Simulation summary

CuYSrSe3 [P21/m] / HSE06 / formation energy per atom: -1.78 eV atom⁻¹
Ti6Si2CF6 [P-31m] / LDA (remark: doubtful: it includes the strain energy of another functional's geometry) / formation energy per atom: -2.12 eV atom⁻¹
Zn2MgSe2Te [Cmc21] / GGA-PBEsol / formation energy per atom: -0.74 eV atom⁻¹
Ag2KCs3Sb2 [Pm] / r²SCAN+SOC / formation energy per atom: -0.50 eV atom⁻¹
Y2Li2IBr7 [Cm] / PET-MAD-S 1.6+D3(BJ) (machine-learned potential) / formation energy per atom: -2.14 eV atom⁻¹
Zn4MgS4Se [Imm2] / BEEF-vdW (remark: doubtful: it includes the strain energy of another functional's geometry) / formation energy per atom: -0.96 eV atom⁻¹
Ba2PdGe [R3m] / r²SCAN+SOC (remark: doubtful: it includes the strain energy of another functional's geometry) / formation energy per atom: -0.67 eV atom⁻¹
EuOBr [P4/nmm] / HSE06 (remark: doubtful: it includes the strain energy of another functional's geometry) / formation energy per atom: -2.59 eV atom⁻¹